Calculated properties

Cs2LiRhCl6 [P-3m1] was studied in vdW-DF3-opt2, where its single-crystal elastic constant C33 equals 42.49 GPa, its single-crystal elastic constant C44 equals 5.72 GPa, its Poisson's ratio from the Hill-averaged bulk and shear moduli equals 0.278, its longitudinal wave speed cL in a polycrystal equals 2.910 km/s, its vt (polycrystal) equals 1.613 km/s and its Debye temperature from elastic constants equals 180.7 K.
Within PBEsol, SrLuPt2Ga2 [P-3m1] is found to have a single-crystal elastic constant C33 of 92.18 GPa, a single-crystal elastic constant C44 of 26.10 GPa, a Drude plasma energy ħω_p averaged over directions of 5.023 eV, an intraband plasma frequency ωp (E ∥ ab) of 5.803 eV, a free-carrier plasma energy in the c direction of 2.887 eV and a directionally averaged resistivity–mean free path product of 13.07 10⁻¹⁶ Ω m².
Within PBEsol, Ti4RuPd [P4/mmm] is found to have a single-crystal elastic constant C33 of 223.5 GPa, a single-crystal elastic constant C44 of 91.73 GPa, a Drude plasma energy ħω_p averaged over directions of 3.940 eV, an intraband plasma frequency ωp (E ∥ ab) of 4.211 eV, a free-carrier plasma energy in the c direction of 3.333 eV and a directionally averaged resistivity–mean free path product of 12.07 10⁻¹⁶ Ω m².
Within PBEsol, NaAgMgSnS4 [I-4] is found to have a single-crystal elastic constant C33 of 68.16 GPa, a single-crystal elastic constant C44 of 15.89 GPa and a Poisson's ratio from the Hill-averaged bulk and shear moduli of 0.377.
InO [I4/mmm] was studied in PBEsol, where its single-crystal elastic constant C33 equals 168.7 GPa, its single-crystal elastic constant C44 equals 22.13 GPa and its Poisson's ratio from the Hill-averaged bulk and shear moduli equals 0.380.
Within PBEsol, Be5Zr [P6/mmm] is found to have a single-crystal elastic constant C33 of 274.9 GPa, a single-crystal elastic constant C44 of 163.9 GPa, a Poisson's ratio from the Hill-averaged bulk and shear moduli of 0.162, a longitudinal wave speed cL in a polycrystal of 8.739 km/s, a vt (polycrystal) of 5.550 km/s and a Debye temperature from elastic constants of 836.9 K.
ordered Hg0.25Mg0.75S0.75Se0.25 [R3m] was studied in B3LYP, where its single-crystal elastic constant C33 equals 92.60 GPa, its single-crystal elastic constant C44 equals 18.11 GPa, its Poisson's ratio from the Hill-averaged bulk and shear moduli equals 0.326, its longitudinal wave speed cL in a polycrystal equals 4.635 km/s, its vt (polycrystal) equals 2.355 km/s and its Debye temperature from elastic constants equals 268.3 K.
AgAu2Al [P63/mmc] was studied in PBEsol, where its single-crystal elastic constant C33 equals 170.6 GPa, its single-crystal elastic constant C44 equals 37.11 GPa, its Poisson's ratio from the Hill-averaged bulk and shear moduli equals 0.380, its longitudinal wave speed cL in a polycrystal equals 3.736 km/s, its vt (polycrystal) equals 1.641 km/s and its Debye temperature from elastic constants equals 212.6 K.
ordered Ba0.5Sr0.5CuSF [P4mm] was studied in PBEsol, where its single-crystal elastic constant C33 equals 103.1 GPa, its single-crystal elastic constant C44 equals 40.78 GPa, its Poisson's ratio from the Hill-averaged bulk and shear moduli equals 0.293, its longitudinal wave speed cL in a polycrystal equals 4.665 km/s, its vt (polycrystal) equals 2.524 km/s and its Debye temperature from elastic constants equals 324.6 K.
Within HSE06, VNi6Sn [P4/mmm] is found to have a single-crystal elastic constant C33 of 282.5 GPa, a single-crystal elastic constant C44 of 108.0 GPa, a Poisson's ratio from the Hill-averaged bulk and shear moduli of 0.303, a longitudinal wave speed cL in a polycrystal of 5.930 km/s, a vt (polycrystal) of 3.155 km/s and a Debye temperature from elastic constants of 463.0 K.
InScAu2Si2 [P-6m2] was studied in HSE06, where its single-crystal elastic constant C33 equals 156.2 GPa, its single-crystal elastic constant C44 equals 43.52 GPa, its Poisson's ratio from the Hill-averaged bulk and shear moduli equals 0.285, its longitudinal wave speed cL in a polycrystal equals 4.348 km/s, its vt (polycrystal) equals 2.385 km/s and its Debye temperature from elastic constants equals 300.9 K.
Within HSE06, LaMgNi2Ga2 [P-3m1] is found to have a single-crystal elastic constant C33 of 138.3 GPa, a single-crystal elastic constant C44 of 35.67 GPa, a Poisson's ratio from the Hill-averaged bulk and shear moduli of 0.306, a longitudinal wave speed cL in a polycrystal of 4.595 km/s, a vt (polycrystal) of 2.429 km/s and a Debye temperature from elastic constants of 307.6 K.